DFT results

r²SCAN predicts that a neutral Al-on-As antisite defect in AlIn4P3As2 (Imm2) (30 atoms/cell) has a mean outward shift of the defect site's first shell of neighbours of 0.037 Å and a largest shift of a host atom of 0.196 Å. r²SCAN predicts that a neutral Y-on-In antisite defect in intermetallic YNi2In (P6_3/mmc) (32 atoms/cell) has a mean outward shift of the defect site's first shell of neighbours of 0.060 Å and a largest shift of a host atom of 0.102 Å. r²SCAN gives a neutral Al-on-Ca antisite in CaPt4Al6 (P-6m2) (66-atom cell) a mean outward shift of the defect site's first shell of neighbours of -0.083 Å and a largest shift of a host atom of 0.153 Å. PBEsol gives a neutral As vacancy defect in rubidium manganese arsenide RbMnAs (P4/nmm) (24 atoms/cell) (remark: doubtful: this method may have relaxed the cell to another structure than the given one) a mean outward shift of the defect site's first shell of neighbours of -0.002 Å and a largest shift of a host atom of 0.057 Å. r²SCAN gives a neutral Co vacancy defect in intermetallic Fe9Co2Pt (P4/mmm) (24 atoms/cell) a mean outward shift of the defect site's first shell of neighbours of -0.060 Å and a largest shift of a host atom of 0.062 Å. r²SCAN predicts that a neutral In-on-Mg antisite (13-fold site) in Mg6ZnIn2 (P-62m) (27-atom cell) has a mean outward shift of the defect site's first shell of neighbours of 0.019 Å and a largest shift of a host atom of 0.067 Å. r²SCAN gives a neutral Se vacancy defect (next to 4 Hg) in Hg3Cd3S4Se2 (P3m1) (36 atoms/cell) a mean outward shift of the defect site's first shell of neighbours of -0.387 Å and a largest shift of a host atom of 0.696 Å. r²SCAN gives a neutral Mo vacancy defect (next to 6 Mo and 2 Ru) in intermetallic Mo8Ru (I4/mmm) (27 atoms/cell) a mean outward shift of the defect site's first shell of neighbours of 0.007 Å and a largest shift of a host atom of 0.058 Å. r²SCAN gives a neutral Y vacancy (20-fold site) in Y3Ir7B2 (C2/m) (36-atom cell) a mean outward shift of the defect site's first shell of neighbours of -0.037 Å and a largest shift of a host atom of 0.447 Å. r²SCAN predicts that a neutral Pt vacancy defect in intermetallic Rh6PtGa (C2/m) (32 atoms/cell) has a mean outward shift of the defect site's first shell of neighbours of -0.059 Å and a largest shift of a host atom of 0.067 Å. r²SCAN gives a neutral B vacancy defect in anti-NiAs-type RhB (32 atoms/cell) a mean outward shift of the defect site's first shell of neighbours of -0.018 Å and a largest shift of a host atom of 0.151 Å. r²SCAN gives a neutral N vacancy defect (next to 1 Al and 3 Ga) in Al3Ga4N3P4 (Cm) (42 atoms/cell) a mean outward shift of the defect site's first shell of neighbours of 0.107 Å and a largest shift of a host atom of 0.609 Å. r²SCAN predicts that a neutral Ti-on-Nb antisite defect (4-fold site) in zinc titanium niobium oxide ZnTiNb2O8 (P2) (24 atoms/cell) has a mean outward shift of the defect site's first shell of neighbours of -0.021 Å and a largest shift of a host atom of 0.093 Å. r²SCAN gives a neutral Rh-on-Ag antisite defect in intermetallic Rh2AgGa2 (P4/mbm) (30 atoms/cell) a mean outward shift of the defect site's first shell of neighbours of -0.012 Å and a largest shift of a host atom of 0.148 Å. r²SCAN predicts that a neutral N vacancy (next to 1 Mo and 5 W) in W3MoN4 (Pmn21) (32-atom cell) has a mean outward shift of the defect site's first shell of neighbours of -0.029 Å and a largest shift of a host atom of 0.070 Å. r²SCAN gives a neutral La vacancy defect in lanthanum germanide La4Ge3 (I-43d) (28 atoms/cell) a mean outward shift of the defect site's first shell of neighbours of -0.012 Å and a largest shift of a host atom of 0.459 Å.